Calculated properties

| crystal | space group | theory | result |
|---|---|---|---|
| Pd12AuSn3 | P4/mmm, No. 123 | r2SCAN meta-GGA | ρλ product along the least favorable axis 16.9 ×10⁻¹⁶ Ω m² |
| NaSrPt6B2 | P6/mmm, No. 191 | r2SCAN meta-GGA | ρλ product along the least favorable axis 20.7 ×10⁻¹⁶ Ω m² |
| C14 TiFe2 | - | r2SCAN meta-GGA | ρλ product along the least favorable axis 21.5 ×10⁻¹⁶ Ω m²; transport spin polarization P_t 28 % |
| VSb2 | C2/m, No. 12 | r2SCAN meta-GGA | ρλ product along the least favorable axis 275 ×10⁻¹⁶ Ω m² |
| Sr3Ir4Ga2 | C2/m | r2SCAN meta-GGA | ρλ product along the least favorable axis 108 ×10⁻¹⁶ Ω m² |
| Mg4Pd7Au | P-1 | r2SCAN meta-GGA | ρλ product along the least favorable axis 16.2 ×10⁻¹⁶ Ω m² |
| Y2Ni4SnGe3 | P-4m2, No. 115 | r2SCAN meta-GGA | ρλ product along the least favorable axis 14.6 ×10⁻¹⁶ Ω m² |
| Ti2TaB6 | P6/mmm, No. 191 | r2SCAN meta-GGA | ρλ product along the least favorable axis 9.80 ×10⁻¹⁶ Ω m² |
| La8Ir5Cu | I-4 | r2SCAN meta-GGA | ρλ product along the least favorable axis 120 ×10⁻¹⁶ Ω m² |
| Sc4SiSe3 | P2/c | r2SCAN meta-GGA | ρλ product along the least favorable axis 25.0 ×10⁻¹⁶ Ω m² |
| Y3GaAl3 | Imm2, No. 44 | r2SCAN meta-GGA | ρλ product along the least favorable axis 39.6 ×10⁻¹⁶ Ω m²; transport spin polarization P_t 23 % |
| Ca2YIn2 | P4/mbm | r2SCAN meta-GGA | ρλ product along the least favorable axis 77.3 ×10⁻¹⁶ Ω m²; transport spin polarization P_t -17 % |
| Ra3Re2O9 | R-3m, No. 166 | r2SCAN meta-GGA | ρλ product along the least favorable axis 192 ×10⁻¹⁶ Ω m²; transport spin polarization P_t 97 % |
| RhV2S4 | C2/m, No. 12 | r2SCAN meta-GGA | ρλ product along the least favorable axis 49.1 ×10⁻¹⁶ Ω m² |
| KCu6P2 | P4/mmm | r2SCAN meta-GGA | ρλ product along the least favorable axis 209 ×10⁻¹⁶ Ω m² |
| MgRhP | P-62m, No. 189 | r2SCAN meta-GGA | ρλ product along the least favorable axis 101 ×10⁻¹⁶ Ω m² |
| Cr3P2 | Pnma, No. 62 | r2SCAN meta-GGA | ρλ product along the least favorable axis 103 ×10⁻¹⁶ Ω m² |
| Ba5Sr | Cm | r2SCAN meta-GGA | ρλ product along the least favorable axis 161 ×10⁻¹⁶ Ω m² |
| AuZn8Ga2 | C2/m, No. 12 | r2SCAN meta-GGA | ρλ product along the least favorable axis 21.5 ×10⁻¹⁶ Ω m² |
| Mg2AgAu2 | P4/mbm | r2SCAN meta-GGA | ρλ product along the least favorable axis 12.1 ×10⁻¹⁶ Ω m² |
| Mg8Au2In | C2/m, No. 12 | r2SCAN meta-GGA | ρλ product along the least favorable axis 18.6 ×10⁻¹⁶ Ω m² |
| Ti3ZnC | Cmcm | r2SCAN meta-GGA | ρλ product along the least favorable axis 39.3 ×10⁻¹⁶ Ω m² |
| Ba2Ag3Zn4Sn | P-4m2 | r2SCAN meta-GGA | ρλ product along the least favorable axis 43.7 ×10⁻¹⁶ Ω m² |
| Sc6Ni5Pd | Cmmm, No. 65 | r2SCAN meta-GGA | ρλ product along the least favorable axis 8.48 ×10⁻¹⁶ Ω m² |
| TlPbIrO4 | Imma, No. 74 | r2SCAN meta-GGA | ρλ product along the least favorable axis 222 ×10⁻¹⁶ Ω m² |
| LiPdPtGa | I-4m2, No. 119 | r2SCAN meta-GGA | ρλ product along the least favorable axis 17.0 ×10⁻¹⁶ Ω m² |
| LaGe5 | Immm, No. 71 | r2SCAN meta-GGA | ρλ product along the least favorable axis 18.2 ×10⁻¹⁶ Ω m² |
| ZrTaMnRu | P4mm, No. 99 | r2SCAN meta-GGA | ρλ product along the least favorable axis 26.6 ×10⁻¹⁶ Ω m² |
| CdAl3(BO3)4 | R32, No. 155 | r2SCAN meta-GGA | ρλ product along the least favorable axis 728 ×10⁻¹⁶ Ω m²; transport spin polarization P_t -100 % |
| Ca2MgSi2 | P4/mbm, No. 127 | r2SCAN meta-GGA | ρλ product along the least favorable axis 31.6 ×10⁻¹⁶ Ω m²; transport spin polarization P_t 10 % |
| Ba7Au4Zn | Cm, No. 8 | r2SCAN meta-GGA | ρλ product along the least favorable axis 50.9 ×10⁻¹⁶ Ω m²; transport spin polarization P_t -1 % |
| PdCu3Al2 | Fddd, No. 70 | r2SCAN meta-GGA | ρλ product along the least favorable axis 13.7 ×10⁻¹⁶ Ω m² |